First-principles data

At the r2SCAN level, Rb2Zn3Sn2Sb6 (space group I-43m) (temperature: 300) shows a largest eigenvalue of κ$_{lat}$ (r2SCAN, phonon BTE, T = 300 K) of 1.12 W/(m·K), a τ$_{4ph}$⁻¹/τ$_{tot}$⁻¹ for heat-carrying modes (r2SCAN-BTE, T = 300 K) of 9.7 %, a phonon MFP at 50% of cumulative κ$_{L}$ at 300 K from the Boltzmann transport equation with r2SCAN of 40.5 nm, a κ$_{lat}$ along the a axis at 300 K from the phonon Boltzmann equation in r2SCAN of 1.12 W/(m·K), a phonon thermal conductivity along b at 300 K from r²SCAN Boltzmann transport calculations of 1.12 W/(m·K) and a lattice thermal conductivity along [001] at 300 K obtained by solving the BTE with r2SCAN force constants of 1.12 W/(m·K). At the r2SCAN level, Ga$_{12}$HgCs$_{4}$Sb$_{6}$P$_{4}$ (space group I$\bar{4}$2m) shows a largest eigenvalue of κ$_{lat}$ (r2SCAN, phonon BTE, T = 300 K) of 1.75 W/(m·K). According to r2SCAN, Mg3Zn5O8 (space group Pmn21) (temperature: 300) has a largest eigenvalue of κ$_{lat}$ (r2SCAN, phonon BTE, T = 300 K) of 29.52 W/(m·K), a lattice contribution to the thermal conductivity at 300 K (directional average, single isotope per element, r2SCAN + BTE) of 25.51 W/(m·K), a τ$_{4ph}$⁻¹/τ$_{tot}$⁻¹ for heat-carrying modes (r2SCAN-BTE, T = 300 K) of 8.3 %, a phonon MFP at 50% of cumulative κ$_{L}$ at 300 K from the Boltzmann transport equation with r2SCAN of 70.5 nm, a κ$_{lat}$ along the a axis at 300 K from the phonon Boltzmann equation in r2SCAN of 29.52 W/(m·K) and a phonon thermal conductivity along b at 300 K from r²SCAN Boltzmann transport calculations of 12.72 W/(m·K). According to r2SCAN, ζ-V$_{2}$O$_{5}$ (temperature: 300) has a largest eigenvalue of κ$_{lat}$ (r2SCAN, phonon BTE, T = 300 K) of 8.07 W/(m·K), a lattice contribution to the thermal conductivity at 300 K (directional average, single isotope per element, r2SCAN + BTE) of 4.92 W/(m·K), a τ$_{4ph}$⁻¹/τ$_{tot}$⁻¹ for heat-carrying modes (r2SCAN-BTE, T = 300 K) of 14.4 %, a phonon MFP at 50% of cumulative κ$_{L}$ at 300 K from the Boltzmann transport equation with r2SCAN of 25.8 nm, a κ$_{lat}$ along the a axis at 300 K from the phonon Boltzmann equation in r2SCAN of 2.86 W/(m·K) and a phonon thermal conductivity along b at 300 K from r²SCAN Boltzmann transport calculations of 8.07 W/(m·K). Experiment gives V2O5 (Pmmn) a thermal conductivity of 4.4 W/(m K) (298 K). At the r2SCAN level, BeO (space group P63mc) shows a largest eigenvalue of κ$_{lat}$ (r2SCAN, phonon BTE, T = 300 K) of 339.75 W/(m·K). According to r²SCAN+rVV10, Nb$_{2}$SiTe$_{4}$ (space group P2$_{1}$/c) (temperature: 300) has a largest eigenvalue of κ$_{lat}$ (r2SCAN, phonon BTE, T = 300 K) of 18.17 W/(m·K), a lattice contribution to the thermal conductivity at 300 K (directional average, single isotope per element, r2SCAN + BTE) of 12.48 W/(m·K), a τ$_{4ph}$⁻¹/τ$_{tot}$⁻¹ for heat-carrying modes (r2SCAN-BTE, T = 300 K) of 3.0 %, a phonon MFP at 50% of cumulative κ$_{L}$ at 300 K from the Boltzmann transport equation with r2SCAN of 110.0 nm, a κ$_{lat}$ along the a axis at 300 K from the phonon Boltzmann equation in r2SCAN of 18.17 W/(m·K) and a phonon thermal conductivity along b at 300 K from r²SCAN Boltzmann transport calculations of 16.85 W/(m·K). At the r2SCAN level, DyBO$_{3}$ (space group R$\bar{3}$c) (temperature: 300) shows a largest eigenvalue of κ$_{lat}$ (r2SCAN, phonon BTE, T = 300 K) of 4.55 W/(m·K), a lattice contribution to the thermal conductivity at 300 K (directional average, single isotope per element, r2SCAN + BTE) of 4.55 W/(m·K), a τ$_{4ph}$⁻¹/τ$_{tot}$⁻¹ for heat-carrying modes (r2SCAN-BTE, T = 300 K) of 7.0 %, a phonon MFP at 50% of cumulative κ$_{L}$ at 300 K from the Boltzmann transport equation with r2SCAN of 12.8 nm, a κ$_{lat}$ along the a axis at 300 K from the phonon Boltzmann equation in r2SCAN of 4.39 W/(m·K) and a phonon thermal conductivity along b at 300 K from r²SCAN Boltzmann transport calculations of 4.39 W/(m·K). According to r2SCAN, NaBO2 (space group R-3c) (temperature: 300) has a largest eigenvalue of κ$_{lat}$ (r2SCAN, phonon BTE, T = 300 K) of 1.29 W/(m·K), a lattice contribution to the thermal conductivity at 300 K (directional average, single isotope per element, r2SCAN + BTE) of 1.31 W/(m·K), a τ$_{4ph}$⁻¹/τ$_{tot}$⁻¹ for heat-carrying modes (r2SCAN-BTE, T = 300 K) of 20.0 %, a phonon MFP at 50% of cumulative κ$_{L}$ at 300 K from the Boltzmann transport equation with r2SCAN of 4.1 nm, a κ$_{lat}$ along the a axis at 300 K from the phonon Boltzmann equation in r2SCAN of 1.29 W/(m·K) and a phonon thermal conductivity along b at 300 K from r²SCAN Boltzmann transport calculations of 1.29 W/(m·K). According to r2SCAN, Al$_{3}$GaO$_{6}$ (space group Cm) (temperature: 300, grain: 20) has a largest eigenvalue of κ$_{lat}$ (r2SCAN, phonon BTE, T = 300 K) of 35.42 W/(m·K), a lattice contribution to the thermal conductivity at 300 K (directional average, single isotope per element, r2SCAN + BTE) of 25.96 W/(m·K), a τ$_{4ph}$⁻¹/τ$_{tot}$⁻¹ for heat-carrying modes (r2SCAN-BTE, T = 300 K) of 3.0 %, a phonon MFP at 50% of cumulative κ$_{L}$ at 300 K from the Boltzmann transport equation with r2SCAN of 65.5 nm, a κ$_{lat}$ along the a axis at 300 K from the phonon Boltzmann equation in r2SCAN of 18.47 W/(m·K) and a phonon thermal conductivity along b at 300 K from r²SCAN Boltzmann transport calculations of 35.42 W/(m·K). At the r2SCAN level, KNaLaAg(BO<sub>3</sub>)<sub>2</sub> (space group P2<sub>1</sub>/c) (temperature: 300) shows a largest eigenvalue of κ$_{lat}$ (r2SCAN, phonon BTE, T = 300 K) of 0.88 W/(m·K), a lattice contribution to the thermal conductivity at 300 K (directional average, single isotope per element, r2SCAN + BTE) of 0.86 W/(m·K), a τ$_{4ph}$⁻¹/τ$_{tot}$⁻¹ for heat-carrying modes (r2SCAN-BTE, T = 300 K) of 15.6 %, a phonon MFP at 50% of cumulative κ$_{L}$ at 300 K from the Boltzmann transport equation with r2SCAN of 6.1 nm, a κ$_{lat}$ along the a axis at 300 K from the phonon Boltzmann equation in r2SCAN of 0.88 W/(m·K) and a phonon thermal conductivity along b at 300 K from r²SCAN Boltzmann transport calculations of 0.83 W/(m·K). At the r2SCAN level, SnS2 (space group Fd-3m) shows a largest eigenvalue of κ$_{lat}$ (r2SCAN, phonon BTE, T = 300 K) of 6.50 W/(m·K). According to r²SCAN+rVV10, MgSnP2 (space group I-42d) (temperature: 300) has a largest eigenvalue of κ$_{lat}$ (r2SCAN, phonon BTE, T = 300 K) of 20.36 W/(m·K), a lattice contribution to the thermal conductivity at 300 K (directional average, single isotope per element, r2SCAN + BTE) of 19.73 W/(m·K), a Γ$_{4ph}$/Γ$_{total}$ of heat-carrying phonons (r2SCAN+vdW, 300 K) of 8.0 %, a phonon MFP at 50% of cumulative κ$_{L}$ at 300 K from the Boltzmann transport equation with r2SCAN of 238.6 nm, a κ$_{lat}$ along the a axis at 300 K from the phonon Boltzmann equation in r2SCAN of 17.86 W/(m·K) and a phonon thermal conductivity along b at 300 K from r²SCAN Boltzmann transport calculations of 17.86 W/(m·K). At the r2SCAN level, HfPtO$_{4}$ (space group Pmn2$_{1}$) shows a largest eigenvalue of κ$_{lat}$ (r2SCAN, phonon BTE, T = 300 K) of 39.30 W/(m·K) and a r2SCAN lattice thermal conductivity to linear CTE ratio κ$_{L}$/α at 300 K of 7.31 MW/m. According to r2SCAN, cation-ordered wurtzite WZn$_{3}$N$_{4}$ has a largest eigenvalue of κ$_{lat}$ (r2SCAN, phonon BTE, T = 300 K) of 41.30 W/(m·K). According to r²SCAN+rVV10, HgP$_{2}$ (space group Pna2$_{1}$) (temperature: 300) has a largest eigenvalue of κ$_{lat}$ (r2SCAN, phonon BTE, T = 300 K) of 2.66 W/(m·K), a lattice contribution to the thermal conductivity at 300 K (directional average, single isotope per element, r2SCAN + BTE) of 2.13 W/(m·K), a τ$_{4ph}$⁻¹/τ$_{tot}$⁻¹ for heat-carrying modes (r2SCAN-BTE, T = 300 K) of 15.7 %, a phonon MFP at 50% of cumulative κ$_{L}$ at 300 K from the Boltzmann transport equation with r2SCAN of 104.2 nm, a κ$_{lat}$ along the a axis at 300 K from the phonon Boltzmann equation in r2SCAN of 2.22 W/(m·K) and a phonon thermal conductivity along b at 300 K from r²SCAN Boltzmann transport calculations of 1.48 W/(m·K). At the r2SCAN level, NiLaAsO$_{6}$ (space group P6$_{3}$22) (temperature: 300) shows a largest eigenvalue of κ$_{lat}$ (r2SCAN, phonon BTE, T = 300 K) of 15.41 W/(m·K), a lattice contribution to the thermal conductivity at 300 K (directional average, single isotope per element, r2SCAN + BTE) of 14.35 W/(m·K), a τ$_{4ph}$⁻¹/τ$_{tot}$⁻¹ for heat-carrying modes (r2SCAN-BTE, T = 300 K) of 2.9 %, a phonon MFP at 50% of cumulative κ$_{L}$ at 300 K from the Boltzmann transport equation with r2SCAN of 43.5 nm, a κ$_{lat}$ along the a axis at 300 K from the phonon Boltzmann equation in r2SCAN of 15.41 W/(m·K) and a phonon thermal conductivity along b at 300 K from r²SCAN Boltzmann transport calculations of 15.41 W/(m·K). At the r²SCAN+rVV10 level, InAs (space group R3m) (temperature: 300, grain: 50) shows a largest eigenvalue of κ$_{lat}$ (r2SCAN, phonon BTE, T = 300 K) of 22.44 W/(m·K), a lattice contribution to the thermal conductivity at 300 K (directional average, single isotope per element, r2SCAN + BTE) of 21.75 W/(m·K), a τ$_{4ph}$⁻¹/τ$_{tot}$⁻¹ for heat-carrying modes (r2SCAN-BTE, T = 300 K) of 27.2 %, a phonon MFP at 50% of cumulative κ$_{L}$ at 300 K from the Boltzmann transport equation with r2SCAN of 389.9 nm, a κ$_{lat}$ along the a axis at 300 K from the phonon Boltzmann equation in r2SCAN of 21.35 W/(m·K) and a phonon thermal conductivity along b at 300 K from r²SCAN Boltzmann transport calculations of 21.35 W/(m·K). As measured, InAs (F-43m) has a thermal conductivity of 0.26 W/(cm K) (300 K). According to r²SCAN+rVV10, MoOS (space group R3m) (temperature: 300) has a largest eigenvalue of κ$_{lat}$ (r2SCAN, phonon BTE, T = 300 K) of 110.91 W/(m·K), a lattice contribution to the thermal conductivity at 300 K (directional average, single isotope per element, r2SCAN + BTE) of 84.26 W/(m·K), a τ$_{4ph}$⁻¹/τ$_{tot}$⁻¹ for heat-carrying modes (r2SCAN-BTE, T = 300 K) of 2.6 %, a phonon MFP at 50% of cumulative κ$_{L}$ at 300 K from the Boltzmann transport equation with r2SCAN of 101.0 nm, a κ$_{lat}$ along the a axis at 300 K from the phonon Boltzmann equation in r2SCAN of 110.91 W/(m·K) and a phonon thermal conductivity along b at 300 K from r²SCAN Boltzmann transport calculations of 110.91 W/(m·K). At the r2SCAN level, AlAuSi$_{2}$As$_{4}$ (space group I$\bar{4}$) (temperature: 300) shows a largest eigenvalue of κ$_{lat}$ (r2SCAN, phonon BTE, T = 300 K) of 5.91 W/(m·K), a lattice contribution to the thermal conductivity at 300 K (directional average, single isotope per element, r2SCAN + BTE) of 5.50 W/(m·K), a τ$_{4ph}$⁻¹/τ$_{tot}$⁻¹ for heat-carrying modes (r2SCAN-BTE, T = 300 K) of 16.1 %, a phonon MFP at 50% of cumulative κ$_{L}$ at 300 K from the Boltzmann transport equation with r2SCAN of 33.9 nm, a κ$_{lat}$ along the a axis at 300 K from the phonon Boltzmann equation in r2SCAN of 5.91 W/(m·K) and a phonon thermal conductivity along b at 300 K from r²SCAN Boltzmann transport calculations of 5.91 W/(m·K). At the r2SCAN level, Na2Co2GeO6 (space group C2/m) (temperature: 300) shows a largest eigenvalue of κ$_{lat}$ (r2SCAN, phonon BTE, T = 300 K) of 20.24 W/(m·K), a lattice contribution to the thermal conductivity at 300 K (directional average, single isotope per element, r2SCAN + BTE) of 14.57 W/(m·K), a τ$_{4ph}$⁻¹/τ$_{tot}$⁻¹ for heat-carrying modes (r2SCAN-BTE, T = 300 K) of 8.4 %, a phonon MFP at 50% of cumulative κ$_{L}$ at 300 K from the Boltzmann transport equation with r2SCAN of 27.1 nm, a κ$_{lat}$ along the a axis at 300 K from the phonon Boltzmann equation in r2SCAN of 20.24 W/(m·K) and a phonon thermal conductivity along b at 300 K from r²SCAN Boltzmann transport calculations of 18.24 W/(m·K). According to r2SCAN, Pt$_{2}$LaLiO$_{4}$ (space group P4$_{2}$/mmc) (temperature: 300) has a largest eigenvalue of κ$_{lat}$ (r2SCAN, phonon BTE, T = 300 K) of 16.01 W/(m·K), a lattice contribution to the thermal conductivity at 300 K (directional average, single isotope per element, r2SCAN + BTE) of 9.70 W/(m·K), a τ$_{4ph}$⁻¹/τ$_{tot}$⁻¹ for heat-carrying modes (r2SCAN-BTE, T = 300 K) of 10.5 %, a phonon MFP at 50% of cumulative κ$_{L}$ at 300 K from the Boltzmann transport equation with r2SCAN of 41.0 nm, a κ$_{lat}$ along the a axis at 300 K from the phonon Boltzmann equation in r2SCAN of 6.17 W/(m·K) and a phonon thermal conductivity along b at 300 K from r²SCAN Boltzmann transport calculations of 6.17 W/(m·K). According to r2SCAN, AlMgKP$_{2}$ (space group P3m1) (temperature: 300) has a largest eigenvalue of κ$_{lat}$ (r2SCAN, phonon BTE, T = 300 K) of 7.64 W/(m·K), a lattice contribution to the thermal conductivity at 300 K (directional average, single isotope per element, r2SCAN + BTE) of 6.01 W/(m·K), a τ$_{4ph}$⁻¹/τ$_{tot}$⁻¹ for heat-carrying modes (r2SCAN-BTE, T = 300 K) of 8.9 %, a phonon MFP at 50% of cumulative κ$_{L}$ at 300 K from the Boltzmann transport equation with r2SCAN of 21.4 nm, a κ$_{lat}$ along the a axis at 300 K from the phonon Boltzmann equation in r2SCAN of 7.64 W/(m·K) and a phonon thermal conductivity along b at 300 K from r²SCAN Boltzmann transport calculations of 7.64 W/(m·K). According to r²SCAN+rVV10, CoZn$_{2}$S$_{3}$ (space group I$\bar{4}$m2) (temperature: 300) (remark: without scattering by spins) has a largest eigenvalue of κ$_{lat}$ (r2SCAN, phonon BTE, T = 300 K) of 36.90 W/(m·K), a lattice contribution to the thermal conductivity at 300 K (directional average, single isotope per element, r2SCAN + BTE) of 37.66 W/(m·K), a κ$_{lat}$ along the a axis at 300 K from the phonon Boltzmann equation in r2SCAN of 36.90 W/(m·K), a phonon thermal conductivity along b at 300 K from r²SCAN Boltzmann transport calculations of 36.90 W/(m·K) and a lattice thermal conductivity along [001] at 300 K obtained by solving the BTE with r2SCAN force constants of 28.81 W/(m·K). According to r2SCAN, GaSbO$_{4}$ (space group I4$_{1}$md) (temperature: 300) has a largest eigenvalue of κ$_{lat}$ (r2SCAN, phonon BTE, T = 300 K) of 28.28 W/(m·K), a lattice contribution to the thermal conductivity at 300 K (directional average, single isotope per element, r2SCAN + BTE) of 25.33 W/(m·K), a τ$_{4ph}$⁻¹/τ$_{tot}$⁻¹ for heat-carrying modes (r2SCAN-BTE, T = 300 K) of 3.0 %, a phonon MFP at 50% of cumulative κ$_{L}$ at 300 K from the Boltzmann transport equation with r2SCAN of 66.9 nm, a κ$_{lat}$ along the a axis at 300 K from the phonon Boltzmann equation in r2SCAN of 23.46 W/(m·K) and a phonon thermal conductivity along b at 300 K from r²SCAN Boltzmann transport calculations of 23.46 W/(m·K). At the r2SCAN level, NbTaBaSe$_{4}$ (space group Pbcm) (temperature: 300) shows a largest eigenvalue of κ$_{lat}$ (r2SCAN, phonon BTE, T = 300 K) of 4.80 W/(m·K), a lattice contribution to the thermal conductivity at 300 K (directional average, single isotope per element, r2SCAN + BTE) of 3.73 W/(m·K), a τ$_{4ph}$⁻¹/τ$_{tot}$⁻¹ for heat-carrying modes (r2SCAN-BTE, T = 300 K) of 3.8 %, a phonon MFP at 50% of cumulative κ$_{L}$ at 300 K from the Boltzmann transport equation with r2SCAN of 61.4 nm, a κ$_{lat}$ along the a axis at 300 K from the phonon Boltzmann equation in r2SCAN of 4.80 W/(m·K) and a phonon thermal conductivity along b at 300 K from r²SCAN Boltzmann transport calculations of 1.90 W/(m·K). According to r2SCAN, SnPtO$_{4}$ (space group P2/m) (temperature: 300) has a largest eigenvalue of κ$_{lat}$ (r2SCAN, phonon BTE, T = 300 K) of 76.19 W/(m·K), a lattice contribution to the thermal conductivity at 300 K (directional average, single isotope per element, r2SCAN + BTE) of 37.28 W/(m·K), a τ$_{4ph}$⁻¹/τ$_{tot}$⁻¹ for heat-carrying modes (r2SCAN-BTE, T = 300 K) of 4.0 %, a phonon MFP at 50% of cumulative κ$_{L}$ at 300 K from the Boltzmann transport equation with r2SCAN of 81.6 nm, a κ$_{lat}$ along the a axis at 300 K from the phonon Boltzmann equation in r2SCAN of 27.12 W/(m·K) and a phonon thermal conductivity along b at 300 K from r²SCAN Boltzmann transport calculations of 76.19 W/(m·K). At the r²SCAN+rVV10 level, CsRbInSb2 (space group Pnma) shows a largest eigenvalue of κ$_{lat}$ (r2SCAN, phonon BTE, T = 300 K) of 0.41 W/(m·K). According to r2SCAN, LuGdO$_{3}$ (space group R3c) (temperature: 300) (remark: without scattering by spins) has a largest eigenvalue of κ$_{lat}$ (r2SCAN, phonon BTE, T = 300 K) of 11.43 W/(m·K), a lattice contribution to the thermal conductivity at 300 K (directional average, single isotope per element, r2SCAN + BTE) of 10.96 W/(m·K), a κ$_{lat}$ along the a axis at 300 K from the phonon Boltzmann equation in r2SCAN of 11.43 W/(m·K), a phonon thermal conductivity along b at 300 K from r²SCAN Boltzmann transport calculations of 11.43 W/(m·K) and a lattice thermal conductivity along [001] at 300 K obtained by solving the BTE with r2SCAN force constants of 9.89 W/(m·K). At the r2SCAN level, MgSiF$_{6}$ (space group R$\bar{3}$) (temperature: 300) shows a largest eigenvalue of κ$_{lat}$ (r2SCAN, phonon BTE, T = 300 K) of 9.39 W/(m·K), a lattice contribution to the thermal conductivity at 300 K (directional average, single isotope per element, r2SCAN + BTE) of 7.87 W/(m·K), a τ$_{4ph}$⁻¹/τ$_{tot}$⁻¹ for heat-carrying modes (r2SCAN-BTE, T = 300 K) of 28.2 %, a phonon MFP at 50% of cumulative κ$_{L}$ at 300 K from the Boltzmann transport equation with r2SCAN of 28.9 nm, a κ$_{lat}$ along the a axis at 300 K from the phonon Boltzmann equation in r2SCAN of 7.03 W/(m·K) and a phonon thermal conductivity along b at 300 K from r²SCAN Boltzmann transport calculations of 7.03 W/(m·K). At the r2SCAN level, ErBiO4 (space group P2/c) shows a largest eigenvalue of κ$_{lat}$ (r2SCAN, phonon BTE, T = 300 K) of 3.43 W/(m·K). At the r2SCAN level, BeSiS$_{3}$ (space group P$\bar{4}$2m) shows a largest eigenvalue of κ$_{lat}$ (r2SCAN, phonon BTE, T = 300 K) of 13.15 W/(m·K). According to r²SCAN+rVV10, SnBeSb$_{2}$ (space group I$\bar{4}$2d) has a largest eigenvalue of κ$_{lat}$ (r2SCAN, phonon BTE, T = 300 K) of 20.97 W/(m·K).